{"formula": "C14H14O2S", "sg": "Pc", "xc": "r2SCAN+rVV10", "valence-band separation E_v1 − E_v2 [eV]": 0.00}
{"formula": "VO2F", "sg": "P1", "xc": "r2SCAN", "valence-band separation E_v1 − E_v2 [eV]": 0.12}
{"formula": "TlAgRe2O8", "sg": "C2/m", "xc": "r2SCAN+rVV10", "valence-band separation E_v1 − E_v2 [eV]": 0.12}
{"formula": "CsNa2Cl3·2H2O", "sg": "C2/c", "xc": "r2SCAN", "valence-band separation E_v1 − E_v2 [eV]": 0.10}
{"formula": "Sr6GaN5", "sg": "P63/mcm", "xc": "r2SCAN", "valence-band separation E_v1 − E_v2 [eV]": 0.00}
{"formula": "Sr6AsP3", "sg": "P21/c", "xc": "r2SCAN+rVV10", "valence-band separation E_v1 − E_v2 [eV]": 0.00}
{"formula": "Y4MgSe7", "sg": "Cm", "xc": "r2SCAN+rVV10", "valence-band separation E_v1 − E_v2 [eV]": 0.30}
{"formula": "CaLuAgS3", "sg": "C2/m", "xc": "r2SCAN", "valence-band separation E_v1 − E_v2 [eV]": 0.68}
{"formula": "Cs2Rb2CdP2", "sg": "R-3m", "xc": "r2SCAN+rVV10", "valence-band separation E_v1 − E_v2 [eV]": 0.16}
{"formula": "K3ErCl6", "sg": "P21/c", "xc": "r2SCAN+rVV10", "valence-band separation E_v1 − E_v2 [eV]": 0.00}
{"formula": "PbMgCdCl6", "sg": "P-31c", "xc": "r2SCAN+rVV10", "valence-band separation E_v1 − E_v2 [eV]": 0.35}
{"formula": "K4TlF5", "sg": "I4/m", "xc": "r2SCAN", "valence-band separation E_v1 − E_v2 [eV]": 1.94}